{"compound": "LiMnAs2O7", "space_group": "P1", "method": "r²SCAN+U", "CBM effective mass [m_0]": 1.40}
{"compound": "tantalum triselenide", "space_group": "P21/m", "method": "r²SCAN+rVV10", "mean net atomic charge of Ta from Bader analysis [e]": 1.80, "mean net atomic charge of Se from Bader analysis [e]": -0.60}
{"compound": "barium iron arsenide", "space_group": "I4/mmm", "method": "HSE06", "m_h* in the heaviest direction [m_0]": 8.4, "density-of-states mass m_d* for holes [m_0]": 1.6, "hole effective density of states (Nv) at 300 K [cm^-3]": 5e+19}
{"compound": "Sc3Au2Zn2", "space_group": "Cmmm", "method": "r2SCAN", "ΔH_f [eV per atom]": -0.6}
{"compound": "LaAuH", "space_group": "P4/nmm", "method": "r2SCAN", "n(La 5d) per atom summed over filled states": 2.1, "band center ε_5d − E_F of occupied La states [eV]": -3.03, "n(La 4f) per atom summed over filled states": 0.2, "band center ε_4f − E_F of occupied La states [eV]": -2.96, "n(Au 5d) per atom summed over filled states": 9.6, "band center ε_5d − E_F of occupied Au states [eV]": -4.64}
{"compound": "TaVAl", "space_group": "Imma", "method": "r2SCAN", "electric field gradient V_zz at Ta [×10²¹ V/m²]": -6.82, "quadrupole asymmetry parameter for tantalum": 0.00, "Ta quadrupolar coupling magnitude [MHz]": 523, "highest Ta NQR frequency [MHz]": 112, "electric field gradient V_zz at V [×10²¹ V/m²]": 1.61, "quadrupole asymmetry parameter for vanadium": 0.29}
{"compound": "ullmannite-type PdSbTe", "method": "r2SCAN", "bulk modulus [GPa]": 85}
{"compound": "Cs4NaPu3Br12", "space_group": "Im-3m", "method": "r²SCAN+rVV10", "ΔH_f [eV per atom]": -2.0}
{"compound": "Mg2PdF8", "space_group": "C2/m", "method": "r²SCAN shifted to the HSE06 gap", "direct optical absorption onset E_onset at 1 μm⁻¹ [eV]": 4.26, "calculated absorption edge offset above E_g [eV]": 0.12, "direct optical absorption onset E_onset at 10 μm⁻¹ [eV]": 5.31, "optical absorption coefficient for vertical transitions at a wavelength of 589 nm [per μm]": 0.00, "maximum theoretical PV efficiency for a 0.5-micrometer-thick absorber (direct absorption only) [%]": 0.0}
{"compound": "Li2CoAgH6", "space_group": "P-3m1", "method": "r2SCAN", "calculated energy band gap [eV]": 1.7}
{"compound": "C14H18O6", "space_group": "P-1", "method": "r²SCAN+rVV10", "n(C 2p) per atom summed over filled states": 2.7, "C 2p-band center vs. VBM (occupied states) [eV]": -5.72, "n(H 1s) per atom summed over filled states": 0.7, "H 1s-band center vs. VBM (occupied states) [eV]": -6.11, "n(O 2p) per atom summed over filled states": 4.5, "O 2p-band center vs. VBM (occupied states) [eV]": -5.18}
{"compound": "Sr3GeS4", "space_group": "Pmn21", "method": "HSE06", "calculated energy band gap [eV]": 2.8}
{"compound": "PbCdMnF6", "space_group": "P-31c", "method": "r²SCAN+U", "mean net atomic charge of Pb from Bader analysis [e]": 1.65, "mean net atomic charge of Cd from Bader analysis [e]": 1.49, "mean net atomic charge of Mn from Bader analysis [e]": 1.65, "mean net atomic charge of F from Bader analysis [e]": -0.80}
{"compound": "Rb2MoOF5", "space_group": "I4mm", "method": "r²SCAN+U", "volume [Å³/atom]": 18}
{"compound": "Y3Zn2Al", "space_group": "P4/mmm", "method": "r2SCAN", "Y 4d partial density of states at the Fermi level per eV per Y atom": 1.09, "Zn 3d partial density of states at the Fermi level per eV per Zn atom": 0.022, "Al 3p partial density of states at the Fermi level per eV per Al atom": 0.30}
{"compound": "Zr2IrAl8", "space_group": "P4/mmm", "method": "r2SCAN", "ΔH_f [eV per atom]": -0.6}
{"compound": "Ca2Au7Zn2", "space_group": "C2/m", "method": "r2SCAN", "average Bader volume of Ca [Å3]": 14.1, "average Bader volume of Au [Å3]": 24.0, "average Bader volume of Zn [Å3]": 14.7}
{"compound": "Sc4SbSe2", "space_group": "Cmcm", "method": "r2SCAN", "electric field gradient V_zz at Sb [×10²¹ V/m²]": 11.5, "quadrupole asymmetry parameter for antimony": 0.79, "Sb quadrupolar coupling magnitude [MHz]": 151, "highest Sb NQR frequency [MHz]": 41.2, "electric field gradient V_zz at Se [×10²¹ V/m²]": -3.54, "quadrupole asymmetry parameter for selenium": 0.45}
{"compound": "CrAgAl2", "space_group": "P4/mmm", "method": "r2SCAN", "bulk modulus [GPa]": 114}
{"compound": "Cs4CaSn3Cl12", "space_group": "Im-3m", "method": "r²SCAN+rVV10", "electric field gradient V_zz at Cs [×10²¹ V/m²]": -0.58, "quadrupole asymmetry parameter for cesium": 0.00, "Cs quadrupolar coupling magnitude [MHz]": 0.048, "highest Cs NQR frequency [MHz]": 0.010, "electric field gradient V_zz at Ca [×10²¹ V/m²]": 0.00, "electric field gradient V_zz at Sn [×10²¹ V/m²]": 4.76}
{"compound": "FeRh4ZnAl2", "space_group": "P4/mmm", "method": "r2SCAN", "volume [Å³/atom]": 13}
{"compound": "YRuZn2", "space_group": "P21/m", "method": "r2SCAN", "n(Y 4d) per atom summed over filled states": 2.4, "band center ε_4d − E_F of occupied Y states [eV]": -2.29, "n(Ru 4d) per atom summed over filled states": 7.9, "band center ε_4d − E_F of occupied Ru states [eV]": -1.78, "n(Zn 3d) per atom summed over filled states": 9.9, "band center ε_3d − E_F of occupied Zn states [eV]": -7.19}
{"compound": "LaNiSi", "space_group": "P213", "method": "r2SCAN", "reflectance at 450 nm [%]": 43, "reflectance at 550 nm [%]": 56, "reflectance at 633 nm [%]": 60, "reflectance at 650 nm [%]": 60}
{"compound": "Y4Ni2Ge4Bi", "space_group": "C2/m", "method": "r2SCAN", "Fermi-level density of states g(E_F) in the presence of SOC [per eV per atom]": 0.36}